{"compound": "β-Si3N4", "system": "Ti replacing Si complexed with a vacancy on the N sublattice (Ti_Si–V_N), charge 0, spin 1/2, on the N site with 3 Si at a mean 1.73 Å, about Cs symmetry, nucleus: N with 2 Si at 1.71 Å and 1 Ti at 2.00 Å, 2.0 Å from the atom with the most spin", "method": "DD-PBE0 on HSE06 geometries", "isotropic hyperfine parameter A_iso of ¹⁴N [MHz]": -0.92, "¹⁴N dipolar HFCC A_dip (A∥ = A_iso + 2A_dip) [MHz]": 2.66, "¹⁴N quadrupole coupling constant e²qQ/h [MHz]": -1.74, "net spin within the atom's Voronoi cell [electrons]": 0.053}